Simulation summary

LaCuSi₂ (Cmcm, orthorhombic) | r2SCAN | shortest Si–Si bond length: 2.39 Å | shortest Cu–Si bond length: 2.42 Å | shortest La–Si bond length: 3.18 Å
ScPd₇Si₂ (I4/mmm, tetragonal) | r2SCAN | shortest Pd–Si bond length: 2.41 Å | shortest Sc–Pd bond length: 2.80 Å
LaYH₂I₄ (P6̄m2, hexagonal) | r2SCAN+rVV10 | shortest La–H bond length: 2.37 Å | shortest Y–H bond length: 2.37 Å | shortest Y–I bond length: 3.15 Å | shortest La–I bond length: 3.25 Å
W7Mo4Cr (P1) | r2SCAN | shortest W–Cr bond length: 2.69 Å | shortest W–Mo bond length: 2.69 Å
RbPu₃Br₈ (Pm3̄m, cubic) | r2SCAN+rVV10 | shortest Pu–Br bond length: 3.13 Å | shortest Rb–Br bond length: 3.28 Å
Y2PtGe2 (C2/m) | r2SCAN | shortest Pt–Ge bond length: 2.52 Å | shortest Y–Pt bond length: 2.99 Å | shortest Y–Ge bond length: 3.01 Å
VP₂H₈Br₆ (I4/m, tetragonal) | r2SCAN+rVV10 | shortest P–H bond length: 1.40 Å | shortest V–Br bond length: 2.41 Å
Pt₂Bi₂Te (P2₁/m, monoclinic) | r2SCAN+rVV10 | shortest Pt–Te bond length: 2.65 Å | shortest Pt–Bi bond length: 2.76 Å
Ca2IrPtN (P4/mmm) | r2SCAN | shortest Ir–N bond length: 1.85 Å | shortest Ca–N bond length: 2.50 Å | shortest Ca–Pt bond length: 3.11 Å
V₂CrAs₄ (C2/m, monoclinic) | r2SCAN | shortest Cr–As bond length: 2.45 Å | shortest V–As bond length: 2.47 Å
RhCu₃ (Pm3̄m, cubic) | r2SCAN | shortest Rh–Cu bond length: 2.58 Å
Y₄Co₃Ga₁₆ (P4/mmm, tetragonal) | r2SCAN | shortest Co–Ga bond length: 2.38 Å | shortest Ga–Ga bond length: 2.52 Å | shortest Y–Ga bond length: 2.98 Å
BaNbAsO₆ (P312, trigonal) | r2SCAN | shortest As–O bond length: 1.85 Å | shortest Nb–O bond length: 1.99 Å | shortest Ba–O bond length: 2.71 Å
MgRu₂Si (Cmcm, orthorhombic) | r2SCAN | shortest Ru–Si bond length: 2.36 Å | shortest Mg–Ru bond length: 2.73 Å
La₂YGa₂ (P4/mbm, tetragonal) | r2SCAN | shortest Ga–Ga bond length: 2.64 Å | shortest Y–Ga bond length: 3.14 Å | shortest La–Ga bond length: 3.29 Å
Y3Cu4Ag2 (C2/m) | r2SCAN | shortest Cu–Cu bond length: 2.43 Å | shortest Cu–Ag bond length: 2.57 Å | shortest Y–Cu bond length: 2.87 Å